{"compound": "MnZn2N3 (100)", "space_group": "Cmc21", "system": "9.4 Å slab", "method": "WC", "remark": "not the ground state; doubtful: it includes the strain energy of another functional's geometry", "surface energy γ [J/m2]": 1.30}